Crystal; Symmetry; System; Functional; Result; observed
In5AlP6; P-4m2, #115; -; GGA-PBEsol; "lattice constant a 4.109 Å; lattice constant c 17.40 Å; density 4.447 g/cm³; mean distance to the nearest neighbour 2.503 Å; shortest distance from In to its first shell of neighbours 2.536 Å; longest distance from In to its first shell of neighbours 2.545 Å"; -
TmPdCoGe2; P4/nmm; -; GGA-PBE; "lattice constant a 3.944 Å; lattice constant c 10.98 Å"; -
fluorite CdF2; -; at 12 GPa; r²SCAN; "lattice constant a 5.252 Å; density 6.895 g/cm³; mean distance to the nearest neighbour 2.274 Å; shortest distance from Cd to its first shell of neighbours 2.274 Å; longest distance from Cd to its first shell of neighbours 2.274 Å; change in volume -8.170 %"; "CdF2 (Fm-3m) at ambient pressure: density 6.33 g/cm³ (298 K); CdF2 (cubic, Fm-3m) at ambient pressure: a = 5.388 Å"
TiSnS2Se2; -; 2D form; GGA-PBE; "lattice constant a 3.578 Å; lattice constant b 6.507 Å; mean distance to the nearest neighbour 2.544 Å; height between the outermost atoms 3.253 Å; shortest distance from Ti to its first shell of neighbours 2.460 Å; longest distance from Ti to its first shell of neighbours 2.623 Å"; -
In6SbAs5; P3m1, #156; -3% uniaxial strain along [0001]; r²SCAN; "lattice constant a 4.406 Å; lattice constant c 20.81 Å; density 5.625 g/cm³; mean distance to the nearest neighbour 2.629 Å; shortest distance from As to its first shell of neighbours 2.601 Å; longest distance from As to its first shell of neighbours 2.662 Å"; -
PbTi2SiO8; P3m1, #156; at 4 GPa; GGA-PBEsol; "lattice constant a 5.796 Å; lattice constant c 9.593 Å; density 2.731 g/cm³; mean distance to the nearest neighbour 1.719 Å; shortest distance from Si to its first shell of neighbours 1.596 Å; longest distance from Si to its first shell of neighbours 1.614 Å"; -
TiW3Al2C2; P3m1; -; GGA-PBEsol; "lattice constant a 2.989 Å; lattice constant c 13.55 Å; density 10.72 g/cm³; mean distance to the nearest neighbour 2.268 Å"; -
SnPtS3Se; P3m1, #156; +1.6% biaxial strain in the (0001) plane; PBE+D3(BJ); "lattice constant a 3.703 Å; lattice constant c 10.82 Å; density 6.317 g/cm³; mean distance to the nearest neighbour 2.526 Å; shortest distance from Pt to its first shell of neighbours 2.425 Å; longest distance from Pt to its first shell of neighbours 2.430 Å"; -
Ba3Hf3Al2; P-4m2, #115; at 6 GPa; GGA-PBEsol; "lattice constant a 4.685 Å; lattice constant c 8.950 Å; density 8.467 g/cm³; mean distance to the nearest neighbour 3.137 Å; shortest distance from Hf to its first shell of neighbours 3.035 Å; longest distance from Hf to its first shell of neighbours 3.312 Å"; -
MoRuN; I-4m2, #119; -; r²SCAN; "lattice constant a 4.140 Å; lattice constant c 8.214 Å; density 9.957 g/cm³; mean distance to the nearest neighbour 2.058 Å"; -
zinc-blende InP; -; -; GGA-PBE; "lattice constant a 5.959 Å; density 4.576 g/cm³; mean distance to the nearest neighbour 2.580 Å"; a = 5.87 Å (cubic, single crystal), density 4.8 g/cm³ (given as specific gravity)
Pt3Zn3Sb2; Pmm2, #25; at 8 GPa; GGA-PBEsol; "lattice constant a 4.716 Å; lattice constant b 5.964 Å; lattice constant c 4.538 Å; density 13.33 g/cm³; mean distance to the nearest neighbour 2.619 Å; shortest distance from Zn to its first shell of neighbours 2.555 Å"; -
ZrVTe8; P422; +0.5% uniaxial strain along [110]; GGA-PBEsol; "lattice constant a 6.446 Å; lattice constant c 6.881 Å; density 6.755 g/cm³; mean distance to the nearest neighbour 2.828 Å; shortest distance from Te to its first shell of neighbours 2.816 Å; longest distance from Te to its first shell of neighbours 2.936 Å"; -
Ba2TaRuO6; P4/mmm; -; r²SCAN; "lattice constant a 4.070 Å; lattice constant c 8.112 Å; density 8.066 g/cm³; mean distance to the nearest neighbour 2.156 Å"; -
TaMoS2Se2; P3m1, #156; +3% biaxial strain in the (0001) plane; PBE+D3(BJ); "lattice constant a 3.385 Å; lattice constant c 24.50 Å; density 6.816 g/cm³; mean distance to the nearest neighbour 2.512 Å; shortest distance from S to its first shell of neighbours 2.448 Å; longest distance from S to its first shell of neighbours 2.470 Å"; -
Er2Cr2Al; C2/c, #15; -; GGA-PBE; "lattice constant a 9.629 Å; lattice constant b 5.704 Å; lattice constant c 7.938 Å; β of the conventional cell 104.8 °"; -
KCuTiN2; P-4m2, #115; -0.5% biaxial strain in the (001) plane; GGA-PBEsol; "lattice constant a 3.542 Å; lattice constant c 6.154 Å; density 3.840 g/cm³; mean distance to the nearest neighbour 2.161 Å; shortest distance from Cu to its first shell of neighbours 2.010 Å; longest distance from Cu to its first shell of neighbours 2.010 Å"; -
PbHgS2; R3m, #160; at 6 GPa; r2SCAN+D3(BJ); "lattice constant a 3.849 Å; lattice constant c 20.30 Å; density 9.028 g/cm³; mean distance to the nearest neighbour 2.741 Å; change in volume -7.284 %"; -
SnPbZr2O6; Pmm2, #25; +1.5% uniaxial strain along [010]; GGA-PBE; "lattice constant a 4.123 Å; lattice constant b 8.429 Å; lattice constant c 4.305 Å; density 6.707 g/cm³; mean distance to the nearest neighbour 2.137 Å; shortest distance from Zr to its first shell of neighbours 1.970 Å"; -
cubic perovskite LaAlO3; -; -; r²SCAN; "lattice constant a 3.784 Å; density 6.556 g/cm³; mean distance to the nearest neighbour 2.049 Å; shortest distance from Al to another atom 1.892 Å"; "a = 3.791 Å (cubic perovskite); LaAlO3 (pseudocubic perovskite, R-3c): density 6.51 g/cm³ (single crystal, 298 K)"
GaAl3S6; R3, #146; +1.6% biaxial strain in the (0001) plane; GGA-PBE; "lattice constant a 6.204 Å; lattice constant c 16.39 Å; density 3.128 g/cm³; mean distance to the nearest neighbour 2.419 Å; shortest distance from S to its first shell of neighbours 2.410 Å; longest distance from S to its first shell of neighbours 2.594 Å"; -
GeTaCSn; P3m1; -; GGA-PBEsol; "lattice constant a 3.314 Å; lattice constant c 7.574 Å; density 8.859 g/cm³; mean distance to the nearest neighbour 2.207 Å"; -
TaNbC2; C2/m; +1.6% uniaxial strain along [001]; r²SCAN; "lattice constant a 10.45 Å; lattice constant b 3.153 Å; lattice constant c 5.573 Å; density 10.95 g/cm³; mean distance to the nearest neighbour 2.232 Å; shortest distance from Ta to its first shell of neighbours 2.221 Å"; -
Se3As2S11; P-1; -0.8% uniaxial strain along [001]; PBE+D3(BJ); "lattice constant a 7.764 Å; lattice constant b 9.560 Å; lattice constant c 10.99 Å; density 3.442 g/cm³; mean distance to the nearest neighbour 2.196 Å; shortest distance from As to its first shell of neighbours 2.138 Å"; -